First-principles data

According to PBEsol, a (110) slab of ordered Cd0.5Zn0.5S (~10 Å thick ({21-30} of the parent hexagonal lattice), outermost S replaced by O) has a mean distance to the nearest neighbour of 2.249 Å, a height between the outermost atoms of 9.582 Å and a distance from a replaced site to the nearest atom of the rest of the film of 1.857 Å.
According to r2SCAN, the (11-20) surface of Hf4InGaN2 in P-6m2 (8.0 Å film) has a mean distance to the nearest neighbour of 2.331 Å, a distance between the film's outermost nuclei of 6.447 Å and a shortest distance between two atoms of 2.075 Å.
According to r2SCAN, the (10-11) face of Co5Ge3 in P63/mcm (slab thickness = 5.6 Å) has a mean distance to the nearest neighbour of 2.374 Å, a distance between the film's outermost nuclei of 4.739 Å and a shortest distance between two atoms of 2.305 Å.
At the r2SCAN level, the (11-20) face of MgPbF6 in R-3 (slab thickness = 13.3 Å) shows a mean distance to the nearest neighbour of 1.991 Å, a distance between the film's outermost nuclei of 12.71 Å and a shortest distance between two atoms of 1.915 Å.
At the r2SCAN level, the (100) face of Mg2LaZn4 in I4/mmm (slab thickness = 6.9 Å) shows a mean distance to the nearest neighbour of 2.698 Å, a distance between the film's outermost nuclei of 5.895 Å and a shortest distance between two atoms of 2.508 Å.
At the r2SCAN level, the (11-20) surface of V3Cr4 in R3m (4.0 Å film) shows a mean distance to the nearest neighbour of 2.280 Å, a distance between the film's outermost nuclei of 2.198 Å and a shortest distance between two atoms of 2.191 Å.
According to r2SCAN, the (100) face of ordered Hf0.8Ti0.2C in I4/m (slab thickness = 7.2 Å) has a mean distance to the nearest neighbour of 2.156 Å, a distance between the film's outermost nuclei of 6.535 Å and a shortest distance between two atoms of 2.046 Å.
At the HSE06 level, the (11-20) face of Pb2CdSnSe4 in R3m (slab thickness = 8.4 Å) shows a mean distance to the nearest neighbour of 2.752 Å, a distance between the film's outermost nuclei of 7.093 Å and a shortest distance between two atoms of 2.648 Å.